{"formula": "V_O near the a-SiO2/a-InGaZnO4 interface", "case": "distance to interface 1 = 0.3 Å, in a-SiO2, nearest neighbors 1 × In, 1 × Si, 1 × Zn", "xc": "r2SCAN meta-GGA", "remark": "one site in one model; shallow levels aren't counted; a nearby site is lower; a lower state of another sort isn't counted", "stable charge across the gap of amorphous InGaZnO4 [e]": 2}
{"formula": "interstitial H near the interface of amorphous Al2O3 on amorphous InGaZnO4", "case": "1.7 Å into the amorphous InGaZnO4 from interface 1, bonded to 1 O at charge +1, bonded to 2 In at charge -1", "xc": "r2SCAN meta-GGA", "remark": "one site in one model; shallow levels aren't counted", "stable charge across the gap of amorphous InGaZnO4 [e]": 1}
{"formula": "interstitial H near the interface of amorphous HfO2 on amorphous InGaZnO4", "case": "5.8 Å into the amorphous InGaZnO4 from interface 1, bonded to 1 O at charge +1, bonded to 1 Ga + 1 In + 1 Zn at charge -1", "xc": "HSE06 hybrid DFT", "remark": "one site in one model; shallow levels aren't counted", "stable charge across the gap of amorphous InGaZnO4 [e]": 1}